compound, symmetry, case, theory, remark, result
Al6PtLa2Si4, "R-3m, rhombohedral", -, GGA-PBEsol, -, volume 20.3 Å³/atom
Sn3GeS3Se5, "P3m1, trigonal", "Nb substituting for Sn (Nb_Sn) (site 2 of 3), 1 in 12", r²SCAN+rVV10, -, lattice constant a 3.711 Å; lattice constant c 24.37 Å; mean distance from the doped site to its 6 nearest neighbours 2.560 Å; change in volume per atom -0.068 %
Ta8CdRh23, P4/mmm, -, r²SCAN+SOC, -, density of states within about 0.4 eV of the Fermi level 0.575 states/eV per atom
ordered Mg0.875Zn0.125O, "P4/mmm, tetragonal", "neutral vacancy on the O sublattice (V_O) (site 1 of 4), 32-atom cell", r²SCAN, -, mean outward shift of the defect site's first shell of neighbours -0.032 Å; largest shift of a host atom 0.472 Å
ordered MoS1.5Te0.5, "Pmc21, orthorhombic", "2D sheet, 2 layers", HSE, doubtful, ionization energy 6.39 eV
RhRu4Sc5, "P4/mmm, tetragonal", -, r²SCAN, -, lattice constant a 3.193 Å; lattice constant c 16.01 Å; density 7.446 g/cm³; mean distance to the nearest neighbour 2.756 Å; shortest distance between two atoms 2.735 Å
Hf6Al2N, Fm-3m, -, GGA-PBEsol, -, bulk modulus 138 GPa
In2TlN3O6, "C2, monoclinic", -, r²SCAN, doubtful: the cell and its end members may not have kept one structure, energy of mixing from TlNO2 and InNO2 in the P3121 structure -1.005 meV/atom
InAgZr2, "I4/mmm, tetragonal", "Mg substituting for In (Mg_In), 1 in 8", GGA-PBEsol, -, density of states within about 0.4 eV of the Fermi level 0.935 states/eV per atom
V2Ta3C5 (100) surface, "C2/m, monoclinic", 17.7 Å film, r²SCAN+SOC, doubtful: it includes the strain energy of another functional's geometry, surface energy 3.32 J/m2
Sn5Pt2, "R-3m, rhombohedral", -, r²SCAN, -, lattice constant a 4.574 Å; lattice constant c 27.55 Å; density 9.815 g/cm³; mean distance to the nearest neighbour 2.796 Å; shortest distance between two atoms 2.750 Å
Cd2YSbO6, "R3, rhombohedral", "neutral vacancy on the Cd sublattice (V_Cd) (site 2 of 2), 40-atom cell, from the pure elements", r²SCAN, -, formation energy 5.68 eV
Bi3SbTe6, P21/m, "Si substituting for Bi (site 2 of 3), 1 in 12", GGA-PBEsol, -, substitution energy 1.01 eV
CrGe2 (001) surface, "Pnma, orthorhombic", 8.2 Å film, PBEsol+DMFT, -, calculated band gap 0.00 eV
Tl2MgCl4, "C2/m, monoclinic", -, GGA-PBEsol, -, lowest optical phonon at the zone centre (negative if imaginary) 29.51 cm⁻¹
ordered In0.75Ga0.25S, "Cm, monoclinic", -, HSE06+D3(BJ), doubtful: it includes the strain energy of another functional's geometry, energy of mixing from GaS and InS in the R-3m structure 17.02 meV/atom